| compound | space group | case | method | E$_f$ [eV] |
|---|---|---|---|---|
| RbLaSiC$_4$N$_8$ | I$\bar{4}$ | neutral N monovacancy (2-fold site), relative to the pure elements, supercell of 30 atoms | r2SCAN | 3.31 |